Simulation summary

When manganese replacing tungsten (next to 2 C and 4 N) in monoclinic W₂Nb₂CN₃ in Pm (sublattice concentration 1/6) is calculated with PBE, the D(E) averaged from about 0.4 eV below to about 0.4 eV above E_F is 0.192 states/eV per atom, the DOS spin polarization near E_F is 25.47 %, the total spin moment per cell is 2.486 Bohr magnetons and the largest single-site spin moment (m_max) is 2.438 Bohr magnetons. We ran PBEsol on Mg17InAl3Sn3 in C2 and found that its D(E) averaged from about 0.4 eV below to about 0.4 eV above E_F is 0.426 states/eV per atom. When Fe substituting for Co in CoNiAl2 in Fm-3m (1 in 8) is calculated with r2SCAN, the D(E) averaged from about 0.4 eV below to about 0.4 eV above E_F is 0.269 states/eV per atom, the DOS spin polarization near E_F is 22.82 %, the total spin moment per cell is 9.45 Bohr magnetons and the largest single-site spin moment (m_max) is 1.111 Bohr magnetons. We ran PBEsol on SnPbGe2Si2 in P1 and found that its D(E) averaged from about 0.4 eV below to about 0.4 eV above E_F is 0.227 states/eV per atom and its alloy formation enthalpy from the Ima2 parent compounds SnGeSi and PbGeSi is 15.45 meV/atom. We ran r2SCAN on a neutral nitrogen monovacancy (site 2 of 4) in orthorhombic ordered Hf₀.₂₅Zr₀.₅Ti₀.₂₅N in Pmm2 (supercell size: 32 atoms) and found that its D(E) averaged from about 0.4 eV below to about 0.4 eV above E_F is 0.374 states/eV per atom. When aluminium is calculated with PBE (remark: doubtful), the D(E) averaged from about 0.4 eV below to about 0.4 eV above E_F is 0.421 states/eV per atom. When a neutral sulfur monovacancy (next to 3 Mo) in trigonal NbMoS₂Se₂ in P3m1 (supercell size: 24 atoms) is calculated with r2SCAN+D3(BJ)-ATM, the D(E) averaged from about 0.4 eV below to about 0.4 eV above E_F is 0.423 states/eV per atom. We ran PBEsol on bcc Sn in Im-3m (remark: doubtful) and found that its D(E) averaged from about 0.4 eV below to about 0.4 eV above E_F is 0.530 states/eV per atom. When iron replacing molybdenum in γ-molybdenum monocarbide in P6̄m2 (with 12.5% iron) is calculated with PBEsol, the D(E) averaged from about 0.4 eV below to about 0.4 eV above E_F is 0.318 states/eV per atom. When cubic CoRu₃ intermetallic in Pm3̄m is calculated with r2SCAN, the D(E) averaged from about 0.4 eV below to about 0.4 eV above E_F is 1.097 states/eV per atom. We ran PBEsol on trigonal Pd₃AuSn₂ intermetallic in P3̄m1 and found that its D(E) averaged from about 0.4 eV below to about 0.4 eV above E_F is 0.367 states/eV per atom. We ran PBEsol on a substitutional aluminum impurity in hcp osmium (sublattice concentration 1/36) (remark: doubtful) and found that its D(E) averaged from about 0.4 eV below to about 0.4 eV above E_F is 0.612 states/eV per atom.